compound, system, method, remark, isotropic ¹¹⁵In hyperfine coupling [MHz], principal ¹¹⁵In hyperfine value (smallest in size) [MHz], principal ¹¹⁵In hyperfine value (middle in size) [MHz], principal ¹¹⁵In hyperfine value (largest in size) [MHz]
amorphous In-Ga-Zn-O (In:Ga:Zn = 4:2:3), "In atom (neighbours O at 2.08, 2.10, 2.12, 2.13 and 2.22 Å; nearest metal Zn at 2.97 Å; 4.73 Å from the defect) at an O vacancy (charge +1; the missing O was bonded to 3 In; nearest metals In at 2.1 Å, In at 2.1 Å, In at 2.5 Å, Zn at 2.9 Å and In at 3.3 Å)", HSE06 on r²SCAN geometries, not checked against measurements; a learned potential made the glass; it may ionize in a larger cell; this method's Ga and In couplings were 30 to 70% too small in two measured radicals; the isotropic part lacks core polarization; this form is never the stable one in HSE06, 127, 124, 124, 134
melt-quenched amorphous InGaZnO4 (quench rate 270 K/ps), "In atom (neighbours O at 2.07, 2.13, 2.19, 2.20, 2.20 and 2.45 Å; nearest metal Zn at 2.93 Å; 4.3 Å from the defect) at interstitial H (charge 0; as H on metal; nearest metals Zn at 1.8 Å, Zn at 2.0 Å, In at 2.3 Å, Ga at 2.7 Å and Ga at 3.1 Å)", r2SCAN meta-GGA, a learned potential made the glass; this method's Ga and In couplings were 30 to 70% too small in two measured radicals; the isotropic part lacks core polarization; this form is never the stable one in HSE06, -57.7, -52.8, -59.6, -60.6
amorphous In-Ga-Zn-O (In:Ga:Zn = 1:1:4), "In atom (neighbours O at 2.08, 2.11, 2.12, 2.14 and 2.18 Å; nearest metal Zn at 3.01 Å; 4.72 Å from the defect) at an O vacancy (charge +1; the missing O was bonded to 4 Zn; nearest metals Zn at 1.9 Å, Zn at 1.9 Å, Zn at 2.7 Å, Zn at 2.7 Å and Zn at 3.4 Å)", HSE06 on r²SCAN geometries, not checked against measurements; a learned potential made the glass; it may ionize in a larger cell; this method's Ga and In couplings were 30 to 70% too small in two measured radicals; the isotropic part lacks core polarization; this form is never the stable one in HSE06, 63.0, 61.8, 63.0, 64.1
amorphous oxide of In and Zn in the atomic ratio 1:1, "In atom (neighbours O at 2.12, 2.12, 2.13 and 2.24 Å; nearest metal Zn at 3.02 Å; 2.12 Å from the defect) with the most spin in its sphere at an O vacancy (charge +1; the missing O was bonded to 4 In; nearest metals In at 2.1 Å, In at 2.3 Å, In at 2.4 Å, In at 2.4 Å and Zn at 3.3 Å)", HSE06 on r²SCAN geometries, not checked against measurements; a learned potential made the glass; it may ionize in a larger cell; this method's Ga and In couplings were 30 to 70% too small in two measured radicals; the isotropic part lacks core polarization; this form is never the stable one in HSE06, 1934, 1892, 1896, 2015
amorphous In-Ga-Zn-O (In:Ga:Zn = 1:3:6), "In atom (neighbours O at 2.07, 2.11, 2.20, 2.21, 2.26 and 2.32 Å; nearest metal Ga at 2.94 Å; 3.72 Å from the defect) at an O vacancy (charge +1; the missing O was bonded to 2 Ga and 1 Zn; nearest metals Ga at 1.5 Å, Ga at 1.6 Å, Zn at 3.0 Å, Zn at 3.1 Å and Zn at 3.5 Å)", r2SCAN meta-GGA, not checked against measurements; a learned potential made the glass; this method's Ga and In couplings were 30 to 70% too small in two measured radicals; the isotropic part lacks core polarization; this form is never the stable one in HSE06, 62.4, 60.6, 61.0, 65.4
amorphous In-Ga oxide (In:Ga = 3:1), "In atom (neighbours O at 2.07, 2.16, 2.18, 2.31 and 2.37 Å; nearest metal In at 3.23 Å; 2.38 Å from the defect) at an O vacancy (charge +1; the missing O was bonded to 4 In; nearest metals In at 2.2 Å, In at 2.3 Å, In at 2.3 Å, In at 2.4 Å and In at 3.6 Å)", HSE06 on r²SCAN geometries, not checked against measurements; a learned potential made the glass; it may ionize in a larger cell; this method's Ga and In couplings were 30 to 70% too small in two measured radicals; the isotropic part lacks core polarization; this form is never the stable one in HSE06, 402, 389, 389, 429
amorphous In-Ga-Zn-O (In:Ga:Zn = 1:4:1), "In atom (neighbours O at 2.10, 2.10, 2.12, 2.14 and 2.17 Å; nearest metal Ga at 3.26 Å; 4.43 Å from the defect) at an O vacancy (charge +1; the missing O was bonded to 3 Ga and 1 Zn; nearest metals Ga at 1.7 Å, Ga at 2.0 Å, Ga at 2.4 Å, Zn at 2.6 Å and Ga at 3.6 Å)", r2SCAN meta-GGA, not checked against measurements; a learned potential made the glass; this method's Ga and In couplings were 30 to 70% too small in two measured radicals; the isotropic part lacks core polarization; this form is never the stable one in HSE06, 104, 102, 103, 107
amorphous oxide of In and Zn in the atomic ratio 1:5, "In atom (neighbours O at 2.16, 2.16, 2.19, 2.22, 2.24 and 2.31 Å; nearest metal Zn at 3.06 Å; 3.88 Å from the defect) at interstitial H (charge 0; as H on metal; nearest metals Zn at 1.7 Å, Zn at 1.7 Å, In at 2.8 Å, Zn at 3.0 Å and In at 3.0 Å)", HSE06 on r²SCAN geometries, a learned potential made the glass; the structure isn't a minimum in HSE06; this method's Ga and In couplings were 30 to 70% too small in two measured radicals; the isotropic part lacks core polarization; this form is never the stable one in HSE06, -58.4, -56.5, -57.3, -61.4